Simulation summary

Within PET-MAD-S 1.6 (machine-learned potential), the molybdenum tantalum carbide MoTaC2 (R3m, rhombohedral) is found to have a single-crystal elastic constant C44 of 48.51 GPa, a polycrystalline Poisson's ratio ν (Hill average) of 0.416, a polycrystalline P-wave velocity of 5.463 km s⁻¹, a vt (polycrystal) of 2.068 km s⁻¹ and a θD from elastic constants of 294.4 K.